Calculated properties

spinel Sn3N4 [Fd-3m], temperature: 300, mass of: Sn, mass: 28.1
functional: Boltzmann equation in the hybrid HSE06, with Sn's mass set to 28.1
share of the lattice thermal conductivity that is tunnelling between modes at 300 K by the Boltzmann equation in HSE06, with one element's mass changed: 1.82 %
share of the heat-carrying phonons' scattering that is by four-phonon collisions at 300 K by the Boltzmann equation in HSE06, with one element's mass changed: 2.0 %
free path beyond which half of the heat is carried at 300 K by the Boltzmann equation in HSE06, with one element's mass changed: 263.2 nm
lattice thermal conductivity along a at 300 K by the Boltzmann equation in HSE06, with one element's mass changed: 68.88 W/(m K)
lattice thermal conductivity along b at 300 K by the Boltzmann equation in HSE06, with one element's mass changed: 68.88 W/(m K)
lattice thermal conductivity along c at 300 K by the Boltzmann equation in HSE06, with one element's mass changed: 68.88 W/(m K)

CdGa2GeAs4 [I-42m]
functional: r2SCAN+rVV10
lattice thermal conductivity in its best direction at 300 K by the Boltzmann equation in r2SCAN: 12.63 W/(m K)

ZnSnAsP [I212121]
functional: perturbation theory (r2SCAN)
electronic permittivity, as AMSET was given it: 11.9

LuCuAsO [P4/nmm]
functional: r2SCAN meta-GGA
volume: 15.7 Å³ per atom

Nd3Rh2Ge2 [Pbcm]
functional: r2SCAN meta-GGA
shear modulus: 33 GPa
Young's modulus: 88 GPa

Fe5Co3 [Im-3m]
functional: r2SCAN+DMFT at 600 K with a fixed double counting
daylight transmittance of a metal's 10 nm film by DMFT: 18 %
paramagnet's gap in DMFT's optics: 0.0 eV
weight of the conductivity under 0.5 eV by DMFT, as a share of the bands': 58 %
absorption coefficient at 5000 nm by DMFT: 36.8 per μm
reflectance at 5000 nm by DMFT: 87 %
solar absorptance of a flat surface by DMFT: 28.1 %

GaAlO3 [Pna2_1]
functional: r2SCAN+rVV10
density: 5.03 g/cm³
energy above competing phases: 28 meV/atom
cohesive energy: 5.80 eV/atom

Sc4Zn [C2/m]
functional: DFT (PBEsol)
bulk modulus: 63 GPa